Simulation summary

- trigonal K3I2Br (10-12) surface (space group P-3m1): r2SCAN ionization energy 5.88 eV
- hexagonal SnHf4C3 (10-11) surface (space group P6_3/mmc): r²SCAN+rVV10 E_surf 2.45 J m-2
- zinc-blende ZnSe (space group F-43m): the study of doping limits (r²SCAN+rVV10, against HSE06's band edges) CBM energy minus n-type Fermi-level pinning energy -0.04 eV, p-type dopability limit above the valence band edge -0.51 eV
- monoclinic CrCuP2Se6 (space group C2/c): r²SCAN+rVV10 (remark: the magnetic order is undecided) maximum local moment m_max 2.92 μ_B, net magnetization 0.00 T, FM stabilisation energy against the most favourable competing order 0.0 meV per magnetic atom
- Mg2ZrSn(SO4)6 (space group R3): r²SCANh volume 13.8 Å³/atom
- rhombohedral W8Ti (space group R-3): r2SCAN bulk modulus K 294 GPa
- rhombohedral ZrHf12N7 (space group R-3): PBEsol volume 14.8 Å³/atom
- Ge2Sb2Se5 (space group P-3m1): HSE06 calculated direct band gap 0.51 eV, bandgap calculated with spin–orbit coupling (SOC) 0.44 eV
- tetragonal PbTe3 (space group P4/mmm), compare: mixture: PBEsol DFT energy gap at the PBEsol level 0.00 eV
- monoclinic Ir4La8Ca (10-1) surface (space group C2/m): r2SCAN work function Φ 2.60 eV
- monoclinic Ni5ZrB2 (space group C2/m): r2SCAN volume 10.5 Å³/atom
- trigonal MgGe4O9 (space group P321): r2SCAN ρ 4.73 g cm⁻³, energy above the convex hull of competing phases 191 meV/atom, E_coh per atom 4.87 eV/atom
- hexagonal PbPd4Sb3 (space group P-6m2): r2SCAN ρ 9.90 g cm⁻³, energy above the convex hull of competing phases 15 meV/atom, E_coh per atom 3.76 eV/atom, electronic density of states at the Fermi level N(EF) 0.37 per eV per atom
- orthorhombic NbTi2C3 (space group Pnma): r2SCAN volume 10.5 Å³/atom
- triclinic TlAl7Si16O48 (space group P1): r²SCAN+rVV10 volume 12.3 Å³/atom
- CaNi4O6 (space group Cmcm): r2SCAN enthalpy of formation -1.48 eV/atom
- hexagonal IrRu (space group P-6m2): r2SCAN modulus of rigidity (G) 176 GPa, Young's modulus of elasticity 455 GPa
- monoclinic CrHg7Cs8H8F48 (111) surface (space group Cm): r2SCAN E_surf 0.13 J m-2
- Ti3Sn7O20 (space group Cmmm): r2SCAN enthalpy of formation -2.28 eV/atom
- monoclinic Bi6O5F8 (space group P2_1/c): HSE06 calculated band-gap energy 4.35 eV
- Cs2PdS8 (space group I41/acd): r²SCAN+rVV10 enthalpy of formation -0.56 eV/atom
- cubic In2La6O (space group Fm-3m): r2SCAN volume 30.1 Å³/atom
- tetragonal Sn2Ba3 (110) surface (space group P4/mbm): r2SCAN E_surf 0.48 J m-2
- trigonal Cr3TeI7 (space group P3m1): r²SCAN+rVV10 bulk modulus K 22 GPa